Simulation summary

Crystal; Space group; Method; Remark; Heat of formation [eV/atom]; experiment
Ti2IrGe2; C2/m; PET-OMat-S (machine-learned potential); -; -0.59; -
BaSn2O3; Imma, no. 74; WC; doubtful: it includes the strain energy of another functional's geometry; -1.85; -
Hf2ZrSnSeS7; P1, no. 1; r²SCAN+rVV10; -; -1.47; -
RbSc5Te4Se4; Cm, no. 8; r2SCAN; -; -1.71; -
Al2InGaTeSe3; Pm; PET-MAD-S 1.6+D3(BJ) (machine-learned potential); -; -0.65; -
Zr2Ta4Mo2Si3Ge; C2, no. 5; PBEsol; -; -0.52; -
Au5In; R32, no. 155; SevenNet-l3i5 (machine-learned potential); -; -0.09; -
ZnCuSn2O6; R3, no. 146; r2SCAN; -; -1.51; -
TiCrC; R3m, no. 160; MACE-MPA-0 (machine-learned potential); -; -0.36; -
MnNiCu2; I-4m2, no. 119; HSE06; doubtful: it includes the strain energy of another functional's geometry; -0.06; -
Rb10CuAuO4Te2; I4/mmm, no. 139; MACE-MPA-0 (machine-learned potential); -; -1.09; -
LaTa2Fe3; P4/mmm, no. 123; r²SCAN+rVV10; doubtful: a missing or small moment may come from starting with too little spin, or none; 0.22; -
TaW4Mo5; P4/mmm; SG4; doubtful: it includes the strain energy of another functional's geometry; -0.06; -
Pb4Sn2S3Se3; Cm, no. 8; HSE06; doubtful: it includes the strain energy of another functional's geometry; -0.51; -
Zn4Al3; P6_3/m, no. 176; LDA; doubtful: it includes the strain energy of another functional's geometry; 0.07; -
Ag4CdHgBr8; Amm2; r2SCAN; -; -0.67; -
scandium orthoniobate; Cmcm, no. 63; r2SCAN; -; -3.27; -
Mg5CdSe6; C2/m, no. 12; GAM; doubtful: it includes the strain energy of another functional's geometry; -0.60; -
NbRhNi; Amm2; PBEsol; -; -0.36; -
BaSc4Al5; P4/mmm, no. 123; HSE06; doubtful: it includes the strain energy of another functional's geometry; -0.39; -
VGe; P213; rMS-RPBEl; doubtful: it includes the strain energy of another functional's geometry; -0.33; -
Cs2Sr2PAs; P4mm, no. 99; SevenNet-l3i5+D3(BJ) (machine-learned potential); -; -0.79; -
MgPt3Ga3; R-3; r2SCAN; -; -0.71; -
NaGaAs; C2/m; rVV10; doubtful: it includes the strain energy of another functional's geometry; -0.38; -
CaSn4Se6; Cmm2, no. 35; PBEsol; -; -0.63; -
ZrIrGa2; Cmcm, no. 63; PET-OMAD-S (machine-learned potential); -; -0.71; -
CdMg2O3; Cmc21; r2SCAN; doubtful: it includes the strain energy of another functional's geometry; -2.33; -
Sc3S2; R-3m, no. 166; r2SCAN; -; -1.72; -
Ti2Pt2InBi; I-42d, no. 122; r²SCAN+SOC; doubtful: it includes the strain energy of another functional's geometry; -0.70; -
PbO; P63mc; vdW-DF-cx; doubtful: it includes the strain energy of another functional's geometry; -1.07; PbO (β (yellow)): formation enthalpy = -51.94 kcal/mol, or -1.126 eV/atom (298 K)
KAgF5; C2/m, no. 12; r2SCAN; -; -1.68; -
NaSnF2Br; P21/m; LDA; doubtful: it includes the strain energy of another functional's geometry; -2.22; -